HSE predicts that AlK3P2 in Ibam has a lowest zone-center optical phonon frequency (negative if imaginary) of 64.52 cm⁻¹.